r2SCAN+rVV10 run on zincblende ZnS with 8.33% Mg cation substitution, fully relaxed Zn₄₄Mg₄S₄₈ supercell, one special quasi-random structure finished: effective coordination number of zinc = 4.0, average bond length of Zn = 2.328 Å, effective coordination number of magnesium = 4.0, average bond length of Mg = 2.415 Å, effective coordination number of sulfur = 4.0, average bond length of S = 2.334 Å
optB88-vdW//rev-vdW-DF2 run on surface reaction Al(CH₃)₃* → Al(CH₃)₂* + CH₃* on the (111) facet of Rh precovered with 1.3 acac nm⁻², 1.57 nm² cell, acac: acetylacetonate (remark: the same calculation in rev-vdW-DF2 missed its lab check on clean surfaces' barriers; the top lies below the separated reactants or products) finished: barrier height from the adsorbed reactant to the transition state = -0.03 eV, saddle-point energy with respect to the gaseous reactant = -2.17 eV
finite-field PBEsol run on hydroxylated monoclinic HfO2(-111), with 2.3 terminal OH and 2.3 bridging OH per nm², those unreacted O-H bonds that were held in place (2 per cell) around the step O-H* + RuCp2 → O-Ru(C5H5)* + CpH, 1.3 nm² cell (remark: not checked against measurements; the product may have lower forms; each bond is taken as a local mode) finished: total IR absorption intensity of these bonds' stretches in the step's product state (E-field along the surface normal) = 25 km/mol
transition-state theory on PBEsol run on individual molybdenum atom adsorbed on Cu(111) with 1/4 ML of molybdenum embedded in the first atomic layer (remark: not checked against measurements; functionals disagree on its spin; the added element's arrangement is assumed; the prefactor is assumed, and may be tenfold off) finished: per-path rate constant for adatom exchange with a surface atom at 25 °C = 1.7 s⁻¹, per-path rate constant for adatom exchange with a surface atom at 100 °C = 530 s⁻¹, per-path rate constant for adatom exchange with a surface atom at 250 °C = 380000 s⁻¹, per-path rate constant for adatom exchange with a surface atom at 400 °C = 1.5e+07 s⁻¹
B2GP-PLYP-D3(BJ)//ωB97X-D3(BJ) run on the gas-phase dissociative electron attachment e⁻ + GeH3(hmds) → GeH3⁻ + hmds, hmds: bis(trimethylsilyl)amido (remark: not checked against measurements) finished: thermodynamic threshold energy at 0 K = 2.41 eV
r2SCAN + one-dimensional multiphonon theory with HSE06 coupling run on α-quartz silicon dioxide, P–H complex (P_Si–Hᵢ), net magnetization 1 μB (q = -1), 0 μB (q = -2), metastable geometry for q = -1 (remark: one charge is never the lowest (negative U); the pair isn't bound at some charges; the repulsion is overstated; such values missed their lab check badly, and real capture can be far faster) finished: electron capture cross section by direct multiphonon emission at 300 K for the defect in charge state -1 = 3.7e-22 cm²
HSE06 run on diamond-cubic Ge (Fd-3m), In on Ge's site next to N on Ge's site, at the measured lattice, charge -1, spin 1/2, about C3v symmetry, nucleus: Ge with 4 Ge at 2.45 to 2.46 Å, 9.72 Å from the atom with the most spin, mean of 3 alike (remark: the cell is far too small for this state; sensitive to the k-mesh) finished: atomic spin population (Voronoi partitioning) = 0.004 electrons, net s-electron spin within the atom's projector augmented-wave sphere = 0.002 electrons, l = 1 component of the spin population in the atom's PAW sphere = 0.001 electrons
transition-state theory on r2SCAN+rVV10 run on single Ta atom adsorbed on Mo(211) (remark: this method missed its lab check on barriers; the program warned about an electronic state; the slab's magnetism may be an artefact; the prefactor is assumed, and may be tenfold off) finished: per-path rate constant for adatom exchange with a surface atom at 25 °C = 5.4e-11 s⁻¹, per-path rate constant for adatom exchange with a surface atom at 100 °C = 1.8e-06 s⁻¹, per-path rate constant for adatom exchange with a surface atom at 250 °C = 0.27 s⁻¹, per-path rate constant for adatom exchange with a surface atom at 400 °C = 200 s⁻¹
RPBE on rescaled r2SCAN geometries run on molybdenum phosphide (P6̄m2), suspended (101̄0)-oriented film, 0.84 nm in thickness,, 6-atomic-layer slab, asymmetric termination, ordered O adsorption on the P-terminated top side at a coverage of 9.7 × 10¹⁴ atoms/cm² finished: electronic density of states D(EF) per atom of the conducting material = 0.488 states/(eV atom)
r2SCAN+rVV10 run on TiN(111) with a full layer of NH in place of the next N layer, band of the N-H stretch of weakly hydrogen-bonded NH bonded to three Ti (4 modes per cell) at the reacting site after the step N-H* + MoO2Cl2 → N-MoO2Cl* + HCl, cell covering 0.9 square nanometres (remark: such values missed their lab check in r2SCAN+rVV10; an idealized termination; the product may have lower forms) finished: harmonic vibrational frequency (intensity-weighted average) = 3466 cm-1, harmonic frequency of the deuterated isotopologue (D replacing H) = 2535 cm-1
HSE06 run on β-Ga2O3 (C2/m), Li on Ga's site next to Si on Ga's site, charge +1, spin 1, on the Ga site with 4 O at a mean 1.84 Å and the Ga site with 4 O at a mean 1.84 Å, about C1 symmetry, nucleus: Ga with 6 O at 1.91 to 2.09 Å, 2.0 Å from the atom with the most spin (remark: the isotropic part lacks core polarization) finished: ⁶⁹Ga isotropic hyperfine coupling = -37.6 MHz, Ga-69 dipolar hyperfine constant A_dip (A∥ = A_iso + 2A_dip) = -0.34 MHz
RPBE on r2SCAN geometries run on Mo3Si (Pm-3n), Os on Si's site (remark: not checked against measurements) finished: solution energy of Os relative to bulk Os and bulk Si = 1.69 eV
PBEsol at r2SCAN's lattice run on zinc-blende aluminum arsenide, vacancy–H complex (V_As–Hᵢ), charge +2, C3v symmetry, local vibrational mode: the 3rd highest of 3, mostly of atoms other than the defect's H, in a phonon gap (remark: its lab check passed, but had no case like this) finished: ω_harm (64-site cell, 1 k-point) = 265 cm-1
LAK + Landauer transport run on Mo substituting for Ti at the (131) twin boundary in C54 TiSi2, 1.37 solute atoms per nm², with a the shortest axis and c the longest (remark: the same calculation in r2SCAN missed its lab check on pure metals' clean boundaries; the solute hardly binds there; the solute's site lies off the boundary plane; may not be converged) finished: ΔRA relative to the clean boundary = 0.32 fΩ m², resistance-area product = 2.23 fΩ m², electron reflection coefficient R (mean) = 58.4 %, Landauer conductance per unit cross-sectional area = 0.2615 ×10¹⁵ S/m²
detailed balance with unit sticking on RPBE//rev-vdW-DF2 run on HF adsorbed on Si-terminated HfSi(210) (axes b < c < a) (remark: the same calculation in rev-vdW-DF2 missed its lab check on binding energies) finished: log10 k_des (s⁻¹) at 200 °C = 11.3, log10 k_des (s⁻¹) at 300 °C = 11.9, log10 k_des (s⁻¹) at 400 °C = 12.3
rev-vdW-DF2 run on reaction AlH(CH3)2* → AlH(CH3)* + CH3* on Al-terminated RuAl(100) precovered with 2.5 Me-amd per nm², 1.61 nm² cell, Me-amd: N,N'-dimethylacetamidinate (remark: this method puts whole depositions too far uphill) finished: reaction energy E_rxn, non-interacting separate adsorbates = 0.08 eV